DFT results

Q: What does DFT (r2SCAN) give for DyIrSi3 (space group I4mm)?
A: The average Bader charge of Dy is 1.69 e, the average Bader charge of Ir is -2.72 e and the average Bader charge of Si is 0.34 e.

Q: What does DFT (r2SCAN) give for Ni4Al (space group I4/m)?
A: The average Bader charge of Ni is -0.51 e and the average Bader charge of Al is 2.03 e.

Task: estimate the r2SCAN+rVV10 result for the rubidium lead protactinium selenide Rb3Pb2PaSe6 (space group C2/m).
Answer: average Bader charge of Rb 0.79 e, average Bader charge of Pb 0.97 e, average Bader charge of Pa 2.18 e and average Bader charge of Se -1.08 e

Q: What does DFT (r2SCAN) give for the strontium yttrium germanide SrY2Ge2 (space group P4/mbm)?
A: The average Bader charge of Sr is 1.13 e, the average Bader charge of Y is 1.28 e and the average Bader charge of Ge is -1.80 e.

Task: estimate the r2SCAN+rVV10 result for the rubidium rhenium phosphide Rb6ReP4 (space group P63mc).
Answer: average Bader charge of Rb 0.70 e, average Bader charge of Re 0.52 e and average Bader charge of P -1.16 e

Task: estimate the DFT (r2SCAN) result for the Sc-Zr-Ni-Ru compound ScZrNiRu (space group F-43m).
Answer: average Bader charge of Sc 1.51 e, average Bader charge of Zr 1.46 e, average Bader charge of Ni -1.10 e and average Bader charge of Ru -1.88 e

Q: What does DFT (r2SCAN) give for lithium hexatitanate (Li2Ti6O13) (space group C2/m)?
A: The average Bader charge of Li is 0.91 e, the average Bader charge of Ti is 2.34 e and the average Bader charge of O is -1.22 e.

Q: What does DFT (r2SCAN) give for the lithium ruthenium oxide LiRuO2 (space group Pnnm)?
A: The average Bader charge of Li is 0.89 e, the average Bader charge of Ru is 1.42 e and the average Bader charge of O is -1.16 e.

Task: estimate the DFT (r2SCAN) result for the V-W-Mo compound VW14Mo (space group Cmmm).
Answer: average Bader charge of V 0.88 e, average Bader charge of W -0.07 e and average Bader charge of Mo 0.08 e

Q: What does DFT (r2SCAN) give for Ba3LuRuIrO9 (space group P63mc)?
A: The average Bader charge of Ba is 1.61 e, the average Bader charge of Lu is 2.17 e, the average Bader charge of Ru is 1.97 e, the average Bader charge of Ir is 1.74 e and the average Bader charge of O is -1.19 e.

Task: estimate the r2SCAN+rVV10 result for C22H14N4O4 (space group P-1).
Answer: average Bader charge of C 0.07 e, average Bader charge of H 0.20 e, average Bader charge of O -0.54 e and average Bader charge of N -0.51 e

Task: estimate the DFT (r2SCAN) result for the strontium yttrium platinum phosphide SrYPt2P2 (space group P-3m1).
Answer: average Bader charge of Sr 1.45 e, average Bader charge of Y 1.90 e, average Bader charge of Pt -1.00 e and average Bader charge of P -0.68 e

Task: estimate the DFT (r2SCAN) result for Y6GaP2S3 (space group C2/m).
Answer: average Bader charge of Y 1.78 e, average Bader charge of Ga -1.96 e, average Bader charge of P -1.99 e and average Bader charge of S -1.57 e

Q: What does DFT (r2SCAN) give for the cesium uranium molybdenum oxide Cs4U3Mo3O20 (space group P1)?
A: The average Bader charge of Cs is 0.92 e, the average Bader charge of U is 3.05 e, the average Bader charge of Mo is 2.72 e and the average Bader charge of O is -1.05 e.

Task: estimate the DFT (r2SCAN) result for the Mg-Ti-Ni compound MgTi2Ni3 (space group P4/mmm).
Answer: average Bader charge of Mg 1.54 e, average Bader charge of Ti 1.36 e and average Bader charge of Ni -1.42 e

Task: estimate the DFT (r2SCAN) result for CsMg2P3O10 (space group Pbcn).
Answer: average Bader charge of Cs 0.93 e, average Bader charge of Mg 1.78 e, average Bader charge of P 3.88 e and average Bader charge of O -1.61 e

Q: What does DFT (r2SCAN) give for the dysprosium iridium silicide DyIr2Si2 (space group I4/mmm)?
A: The average Bader charge of Dy is 1.70 e, the average Bader charge of Ir is -1.63 e and the average Bader charge of Si is 0.78 e.

Task: estimate the DFT (r2SCAN) result for the La-Au-Zn-Al compound LaAu4Zn2Al (space group R-3m).
Answer: average Bader charge of La 1.70 e, average Bader charge of Au -1.12 e, average Bader charge of Zn 0.44 e and average Bader charge of Al 1.88 e

Q: What does DFT (r2SCAN) give for Ca3Ga11 (space group Immm)?
A: The average Bader charge of Ca is 1.36 e and the average Bader charge of Ga is -0.37 e.

Task: estimate the DFT (r2SCAN) result for Pt2Cu3 (space group R-3m).
Answer: average Bader charge of Pt -0.33 e and average Bader charge of Cu 0.22 e

Q: What does DFT (r2SCAN) give for the Y-Co-Pt compound Y5Co2Pt (space group I4/mcm)?
A: The average Bader charge of Y is 1.37 e, the average Bader charge of Co is -1.91 e and the average Bader charge of Pt is -3.02 e.

Task: estimate the DFT (r2SCAN) result for Ba8PtAs2 (space group C2/m).
Answer: average Bader charge of Ba 0.74 e, average Bader charge of Pt -1.95 e and average Bader charge of As -1.98 e

Task: estimate the DFT (r2SCAN) result for Zr8Te2S (space group C2/m).
Answer: average Bader charge of Zr 0.61 e, average Bader charge of Te -1.58 e and average Bader charge of S -1.71 e

Q: What does DFT (r2SCAN) give for the Pr-Mg compound PrMg2 (space group Fd-3m)?
A: The average Bader charge of Pr is 0.78 e and the average Bader charge of Mg is -0.39 e.